First-principles data

| crystal | symmetry | case | theory | remark | result |
|---|---|---|---|---|---|
| DyNbO4 | I41/a | (112) surface | r2SCAN | - | surface energy γ 1.21 J/m2 |
| Ba2Zn(PO4)2 | C2/m | - | r2SCAN | - | ΔE_f -2.79 eV/atom |
| Nb4SiTe4 | Pbam, no. 55 | - | r2SCAN | - | B_0 20 GPa |
| Fe-Sn compound Fe6Sn23 | Fm-3m, no. 225 | (1 1 1) facet | RPBE | - | energy of hydrogen adsorption with the revised Perdew–Burke–Ernzerhof (RPBE) functional 0.06 eV; RPBE-calculated adsorption energy E_ads for CH3 0.97 eV; energy of adsorption of H minus that of CH3 using the Hammer–Hansen–Nørskov revised PBE (RPBE) functional -0.91 eV |
| Bi4As2Se3 | P-3m1, no. 164 | Co interstitial (Co(i)) | the study of a defect (r2SCAN+rVV10, against HSE06's band edges) | - | defect formation energy for a midgap Fermi level, minimized over the allowed atomic chemical potentials 1.56 eV; interstitial formation energy at mid-gap (elemental reference) 0.62 eV |
| CuGaGeS4 | I-4, no. 82 | - | r2SCAN+rVV10 | - | B_0 54 GPa |
| ordered Mg0.5Cd0.5Te (1 1 2) | P-4m2, no. 115 | - | r2SCAN+rVV10 | - | E_vac − E_VBM 5.84 eV |
| La2ZnSb4 | P-4m2 | - | r2SCAN+rVV10 | - | ΔE_f -0.95 eV/atom |
| Ca2PbGe2 (calcium lead germanide) | P4/mbm, no. 127 | - | r2SCAN | - | mean atomic volume 25.5 Å³/atom |
| luzonite-type In0.25Ga0.75N | - | - | r2SCAN | - | ΔE_f -0.46 eV/atom |
| Sr2TiRuO6 | C2/m | neutral O vacancy | r2SCAN | - | vacancy-induced Δμ_tot 0.00 μ_B |
| Hf-Ti compound HfTi2 | P6/mmm, no. 191 | - | revTPSS | - | magnetization M 0.00 μ_B/atom |
| alpha-TiNBr | Pmmn | - | r2SCAN+rVV10 | - | density 4.30 g/cm^3; ΔE vs. competing phases -47 meV/atom; cohesive energy E_c 5.37 eV/atom |
| Ba2LaAsO6 | Fm-3m, no. 225 | - | PBEsol | - | magnetization M 0.00 μ_B/atom |
| TiIn7Ga8Sb16 (titanium indium gallium antimonide) | I-42m, no. 121 | - | r2SCAN+rVV10 | the magnetic order is undecided | magnetization M 0.03 μ_B/atom |
| Ba2VO(PO4)2 | C2/c, no. 15 | - | r2SCAN+U | - | B_0 57 GPa |
| Pd-Al compound Pd5Al3 | I4/mmm, no. 139 | - | r2SCAN | - | magnetization M 0.00 μ_B/atom |
| PuCo2B2 (plutonium cobalt boride) | I4/mmm, no. 139 | - | PBEsol | - | ΔE_f -0.33 eV/atom |
| Ta-Ni compound TaNi5 | Cmmm, no. 65 | (1 5 1) facet, no spin | r2SCAN+rVV10 | - | surface energy γ 2.91 J/m2 |
| Sc5Hf3N8 (scandium hafnium nitride) | R-3m, no. 166 | - | r2SCAN, for its lowest face | - | surface formation energy per unit area 1.56 J/m2; work function Φ 2.00 eV |
| Ti2MoAu | P4/mmm | - | r2SCAN | - | mean atomic volume 16.2 Å³/atom |
| InPS4 | I-4, no. 82 | - | r2SCAN+rVV10 | - | ΔE_f -0.49 eV/atom |
| Cd2Sb2O7 | Fd-3m | - | a search for surface states (r2SCAN) | may differ on a face or cut of like energy | theoretical extent of unoccupied surface states into the band gap 0.17 eV; theoretical band gap narrowing due to occupied surface states 0.92 eV; theoretical total extent of surface states into the band gap 1.09 eV |
| pyrochlore thulium titanate | - | - | the study of doping limits (r2SCAN, against HSE06's band edges) | - | n-type doping limit below the conduction band minimum 0.80 eV; p-type doping limit above the VBM 1.56 eV |